Within r2SCAN, the (110) surface of TcAlSi (P4/nmm) is found to have a surface energy of 2.2 J/m2.

A (114) slab of tetragonal OsLaGe$_{3}$ (I4mm) was studied in r²SCAN+rVV10, where its surface energy equals 1.6 J/m2.

A (1$\bar{1}$2) slab of triclinic Sn$_{2}$Ti$_{2}$Cd$_{3}$CaO$_{12}$ (P1) was studied in r2SCAN, where its surface energy equals 1.3 J/m2.

The (201) surface of InBi (P4/mmm) was studied in r2SCAN (remark: perhaps lowered by a distortion), where its surface energy equals 0.2 J/m2.

A (112) slab of tetragonal PdNiLiSb (P4/nmm) (spin-restricted) was studied in r2SCAN, where its surface energy equals 0.8 J/m2.

Within r2SCAN, a (01$\bar{1}$2) slab of rhombohedral NbBa$_{2}$TlO$_{6}$ (R$\bar{3}$m) is found to have a surface energy of 0.8 J/m2.

Within r2SCAN, a (10$\bar{1}$0) slab of hexagonal Tc$_{2}$Cr$_{3}$C$_{4}$ (P6$_{3}$/mmc) (spin-restricted) is found to have a surface energy of 3.3 J/m2.

Within r2SCAN, the (105) surface of RuB (I41md) is found to have a surface energy of 2.7 J/m2.

A (010) slab of monoclinic InHg$_{2}$Ag$_{2}$AsSe$_{6}$ (Cm) was studied in r²SCAN+rVV10, where its surface energy equals 0.2 J/m2.

A (130) slab of tetragonal LaBa$_{4}$O$_{5}$ (I4) was studied in r2SCAN, where its surface energy equals 0.4 J/m2.

Within PBEsol, a (31$\bar{1}$) slab of monoclinic Ti$_{3}$ZrN$_{3}$ (Cm) is found to have a surface energy of 1.7 J/m2.

A (0001) slab of trigonal Re$_{6}$Sr$_{4}$O$_{19}$ (P$\bar{3}$m1) was studied in r2SCAN, where its surface energy equals 0.5 J/m2.

A (10$\bar{1}$3) slab of hexagonal WScC$_{2}$ (P6$_{3}$/mmc) was studied in r2SCAN, where its surface energy equals 2.3 J/m2.

Within r2SCAN, the (10-10) surface of Cu7Ge2 (P-62m) is found to have a surface energy of 1.0 J/m2.

Within r2SCAN, the (112) surface of Ga4SnSb3 (I-42m) is found to have a surface energy of 0.6 J/m2.

The (01-11) facet of manganese aluminum carbide MnAl6C4 (No. 164) was studied in r2SCAN, where its surface energy equals 1.5 J/m2.